Calculated properties

Compound  System  Method  Remark  W 4f core-level shift relative to the same atom in the defect-free structure [eV]  ΔEB^initial(W 4f) vs. the same atom without the defect [eV]  ΔEB^final(W 4f), screening term only, vs. the same atom without the defect [eV]
W(001)/Hf0.5Zr0.5O2 (orthorhombic)/W(001) + 6.0 O/nm²  W atom (bonded to 1 C at 1.92 Å, 2 O at 2.00 to 2.15 Å and 5 W at 2.71 to 3.40 Å; bonded to the added C; 0.3 Å outside the electrode's outer plane that the polarization points towards) at C on O's site (in the electrode's outer plane that the polarization points towards) in a stack  PBEsol ΔSCF on r²SCAN geometries  atoms' shifts narrowly missed their lab check; one small model of the interface; the stack has a lower, rebuilt form; atoms move off their sites  -0.06  -0.18  0.12
monoclinic HfO2(010) between W(110) electrodes with 5.6 more O per nm²  W atom (bonded to 1 O at 2.04 Å and 10 W at 2.71 to 3.18 Å; bonded to the added O; 4.4 Å into the electrode from the electrode's other outer plane) at interstitial O (3.5 Å into the electrode from the electrode's outer plane) in a stack  PBEsol ΔSCF on r²SCAN geometries  atoms' shifts narrowly missed their lab check; one small model of the interface  0.17  0.25  -0.08